The neutral Pd self-interstitial (Pd_i) in CaPd4Al6 [No. 187] (33-atom supercell) was studied in HSEsol, where its DOS near EF (about ±0.4 eV) equals 0.267 states/eV per atom.

Within HSE12, WPd4Au [No. 47] is found to have a DOS near EF (about ±0.2 eV) of 0.383 states/eV per atom.

An Au atom occupying a Ni lattice site (AuNi) (site 3 of 4) in Ni5Sb2 [No. 2] (sublattice concentration 1/20) was studied in DFT (PBEsol) (remark: doubtful: the cells may differ in a second way, such as a distortion that only some of them made, so their differences needn't come from the stated change), where its DOS near EF (about ±0.4 eV) equals 0.743 states/eV per atom.

Within sX-LDA, a neutral S antisite on the Bi site (SBi) in MnBiS2Cl [No. 62] (40-atom supercell) (remark: not the ground state; doubtful: the cells may be in different spin or electronic states, so their differences needn't come from the stated change) is found to have a calculated max. energy gap near EF of 1.231 eV, a calculated energy separation between the highest filled and lowest empty states of 0.112 eV and a net spin magnetisation per cell of 39 μ_B.

Within DFT (PBEsol), the (110) surface of orthorhombic NiGe [Pnma] (8.7 Å film) is found to have an E_surf of 1.81 J m⁻².

Within hybrid DFT (HSE06), a Cr atom occupying a Ca lattice site (CrCa) in CaF2 [No. 225] (sublattice concentration 1/8) is found to have a calculated max. energy gap near EF of 4.365 eV, a calculated energy separation between the highest filled and lowest empty states of 4.365 eV, a net spin magnetisation per cell of 4 μ_B and a maximum atom-resolved spin moment of 3.459 μ_B. Measurements on undoped CaF2 (Fm-3m) find a band gap of 11.6 eV.

Within DFT (PBEsol), the (11-20) surface plane of CdIn4Sb4S [No. 160] (t_film = 9.1 Å) is found to have an E_surf of 0.36 J m⁻².

Within hybrid DFT (HSE06), In substituting for Zn in Ir2Zn2Ga [P4/mbm] (1 in 12) is found to have a ΔE_sub of 0.21 eV.

Within DFT (r2SCAN), LiAuS2 [C2/m] is found to have a volume per atom of 19.2 Å^3/atom.

The (100) surface plane of WPt3 [No. 59] (t_film = 9.1 Å) was studied in hybrid DFT (HSE06), where its vacuum work function equals 5.44 eV.

A Cu atom occupying a Ni lattice site (CuNi) in PtPdNi2Si2 [No. 99] (sublattice concentration 1/8) was studied in hybrid DFT (HSE06), where its ΔE_sub equals 1.35 eV.

The neutral Zr vacancy (VZr) in ZrNb5N6 [No. 155] (48-atom supercell) was studied in DFT (r2SCAN), where its DOS near EF (about ±0.4 eV) equals 0.277 states/eV per atom.

Within hybrid DFT (HSE06), the (110) surface plane of Rb2PdF3Br [No. 38] (t_film = 7.2 Å) (remark: doubtful: the cells may differ in a second way, such as a distortion that only some of them made, so their differences needn't come from the stated change) is found to have an ionisation energy of 6.15 eV.

YRh2Bi2 [Pmmn] was studied in WC, where its calculated electronic band gap equals 0.00 eV.

Pb2CdTe3 [No. 71] was studied in DFT (r2SCAN), where its volume per atom equals 32.6 Å^3/atom.

Within DFT (r2SCAN), the (100) surface plane of TaNiGe [No. 62] (t_film = 6.2 Å) is found to have a vacuum work function of 4.85 eV.